Simulation summary

We ran DFT (r2SCAN) on a PKA on the S sublattice of tungsten disulphide (2H polytype, coordinated by 3 W, 150-atom supercell, T = 0 K, r2SCAN+rVV10 lattice parameters, recoil direction about 3° from [000-1] and 128° from the direction to a bonded neighbor, impact parameter 0.2 Å with the W atom 4.7 Å ahead, single trajectory at a recoil energy of 9.09 eV) (remark: not checked against measurements) and found that its trajectory's peak potential energy above that of the defect-free crystal is 8.58 eV.

We ran r²SCAN molecular dynamics on a recoiling O atom in Si2N2O (sinoite structure, axes c < b < a, bonded to 2 Si, 200-atom cell at 0 K, kicked about 3° off [001], 79° from pointing at a bonded neighbour, on a line that passes 0.2 Å from the O atom 4.8 Å ahead, one trajectory after a recoil of 17.2 eV) (remark: may be off, as a trajectory didn't conserve energy well) and found that its E_pot(t = 28 fs) − E_pot(perfect crystal) is 11.94 eV, its E_pot(t = 41.03 fs) − E_pot(perfect crystal) is 13.55 eV, its E_pot(t = 63.31 fs) − E_pot(perfect crystal) is 12.38 eV, its E_pot(t = 93.11 fs) − E_pot(perfect crystal) is 13.19 eV, its E_pot(t = 140.43 fs) − E_pot(perfect crystal) is 12.03 eV and its E_pot(t = 210.65 fs) − E_pot(perfect crystal) is 12.05 eV.